| Compound | Space group | System | Theory | Remark | Electron effective mass m* [m_e] |
|---|---|---|---|---|---|
| Sn2GeSi3N8 | Pm | +0.75% biaxial strain in the (001) plane | revPBE+D3(BJ) | - | 0.34 |
| Na₅Cl₄Br | I4/mmm, #139 | - | DFT-r2SCAN | - | 0.39 |
| AgBaGaF₆ | P312, #149 | - | DFT-PBE | - | 0.58 |
| Si₂CN₄ | Aea2, #41 | biaxially strained by +2% in the (001) plane, cell otherwise fixed | DFT-PBEsol | doubtful | 1.04 |
| BST50 | P4/mmm, #123 | - | DFT-PBEsol | - | 0.57 |
| MgY₂O₄ | I4/mmm, #139 | - | rSCAN | - | 0.52 |
| Sc₄GaN₅ | R3m, #160 | - | DFT (LDA) | doubtful | 2.22 |
| Sr₂TiHfO₆ | P4/mmm, #123 | - | SCAN | doubtful | 0.71 |